First-principles data

| Formula | Space group | System | Method | Threshold energy for strong absorption (10 per micrometer) [eV] | Reflectance R at λ = 589 nm [%] | 589 nm refractive index | Optical extinction coefficient at a wavelength of 589 nm | 193 nm refractive index | Optical extinction coefficient at a wavelength of 193 nm |
|---|---|---|---|---|---|---|---|---|---|
| GaAlTe₃ | Imm2 | periodic 1/1 multilayer | SOGGA | 2.276 | 32.04 | 3.576 | 0.329 | 1.323 | 2.321 |
| B₂AsP | P4̄m2 | periodic 1/1 multilayer | DFT (PBEsol) | 3.411 | 29.68 | 3.393 | 0.029 | 2.383 | 3.649 |
| SnZrSi₂O₈ | I4̄ | periodic 1/1 multilayer | DD-RSH-CAM | 6.631 | 9.224 | 1.872 | 0.000 | 2.258 | 0.088 |
| ordered Sn₀.₅Ge₀.₅Se₂ | P222₁ | periodic 4/4 multilayer | r²SCAN+D3(BJ) | 2.316 | 29.10 | 3.341 | 0.059 | 1.905 | 1.800 |